Computed values

Formula & Space group & Case & Method & Remark & Result \\
\hline
WMo3 & Fm-3m & Fe substituting for Mo (next to 8 Mo), 1 in 24 & r²SCAN+rVV10 & doubtful: the moment doesn't fit the electron count, so bands are partly filled on this k-mesh & net magnetic moment of the simulation cell (spin only) 3.623 μ_B; maximum site-projected spin moment 3.074 μ_B \\
Sr$_2$Pd$_2$Bi$_3$ & - & (100) slab, slab thickness of about 11 Å, indexed in the ordered cell, Bi atoms nearest the surface replaced with As & DFT-PBEsol & - & electron work function 3.05 eV \\